First-principles data

r2SCAN+D3(BJ) run on (010) monoclinic Ca2AgCu2 surface (space group C2/c, #15), 11.1 Å film finished: γ_surf = 1.06 J m⁻²
r2SCAN run on (010) monoclinic NaO2Cl surface (space group C2/c, #15), 12.9 Å film finished: γ_surf = 0.25 J m⁻²
PBEsol run on TaMn2Ge (space group Fm-3m), (110) surface, 8.3 Å film finished: γ_surf = 2.34 J m⁻²
PBEsol run on (10-10) rhombohedral Ca4RhAg3 surface (space group R-3m, #166), 5.8 Å film finished: γ_surf = 0.77 J m⁻²
r2SCAN run on (11-20) rhombohedral AuAg3In surface (space group R3m, #160), 8.9 Å film finished: γ_surf = 0.76 J m⁻²
PBEsol run on (100) tetragonal CaCo2P2 surface (space group I4/mmm, #139), 7.6 Å film finished: γ_surf = 1.54 J m⁻²
r2SCAN run on (100) tetragonal SrAg2Te2 surface (space group I4/mmm, #139), 6.3 Å film finished: γ_surf = 0.72 J m⁻²
PBEsol run on MgHfAs2 (space group R3m), (11-20) surface, 5.7 Å film finished: γ_surf = 1.23 J m⁻²
r2SCAN+SOC run on (11-20) hexagonal BaPtZn surface (space group P-6m2, #187), 13.2 Å film finished: γ_surf = 0.75 J m⁻²
PET-OMat-S (machine-learned potential) run on (100) tetragonal Ti2Co2Cu surface (space group P4/mbm, #127), 13.3 Å film finished: γ_surf = 1.97 J m⁻²
r2SCAN run on (101) tetragonal Fe3Co2 surface (space group P4/mmm, #123), 11.0 Å film finished: γ_surf = 2.97 J m⁻²
PBEsol run on (100) tetragonal Pt2AuGa2 surface (space group P4/mbm, #127), 11.1 Å film finished: γ_surf = 1.49 J m⁻²
r2SCAN run on (11-20) rhombohedral ScZrN2 surface (space group R-3m, #166), 4.8 Å film finished: γ_surf = 3.13 J m⁻²
PET-OMAD-S (machine-learned potential) run on MgLaAg2 (space group P63/mmc), (10-10) surface, 12.5 Å film finished: γ_surf = 1.05 J m⁻²
r2SCAN run on (11-20) hexagonal LaNiGe surface (space group P63/mmc, #194), 4.1 Å film finished: γ_surf = 1.31 J m⁻²
BEEF-vdW run on (0001) rhombohedral Ni2AgSn4 surface (space group R-3m, #166), 8.8 Å film (remark: doubtful: it includes the strain energy of another functional's geometry) finished: γ_surf = 0.71 J m⁻²